Computed values

In2PSb in C2/m, #12 was studied in HSE06, where its transverse speed of sound in a polycrystal equals 1.894 km/s and its elastic Debye temperature equals 218.9 K.

Al5CoTaTi in P4/mmm, #123 was studied in HSE06 (remark: not the ground state), where its transverse speed of sound in a polycrystal equals 3.930 km/s and its elastic Debye temperature equals 518.8 K.

Within MACE-MPA-0 (machine-learned potential), LaCeIr2Ga6 in Amm2 is found to have a transverse speed of sound in a polycrystal of 1.639 km/s and an elastic Debye temperature of 202.9 K.

Within PET-OMAD-S (machine-learned potential), YGaSi2O7 in C2 is found to have a transverse speed of sound in a polycrystal of 3.786 km/s and an elastic Debye temperature of 561.0 K.

TiGeSi2O8 in Immm, #71 was studied in SevenNet-l3i5 (machine-learned potential), where its transverse speed of sound in a polycrystal equals 5.540 km/s and its elastic Debye temperature equals 878.4 K.

EuLaPo2 in P4/mmm, #123 was studied in HSE06, where its transverse speed of sound in a polycrystal equals 1.678 km/s and its elastic Debye temperature equals 167.0 K.

Within PBEsol, InKS in P21/m, #11 is found to have a transverse speed of sound in a polycrystal of 1.839 km/s and an elastic Debye temperature of 197.7 K.

Mn2La2O3S2 in I4/mmm, #139 was studied in PBEsol (remark: not the ground state), where its transverse speed of sound in a polycrystal equals 2.225 km/s and its elastic Debye temperature equals 297.4 K.